Simulation summary

We ran PBEsol ΔSCF on r²SCAN+rVV10 geometries on a Zr atom (bonded to 4 N, and to 2 O of the surface) of intact adsorbed Zr(NEtMe)4 on bare monoclinic ZrO2(-111) (coverage 0.75 per nm²) (remark: its lab check passed, but had no case like this; its calibration, in a metal, may not carry over; less sure for a transition metal in a compound) and found that its Zr 3d5/2 BE (vs. E_vac of the adsorbate-free surface, one-point calibration to experiment) is 185.37 eV.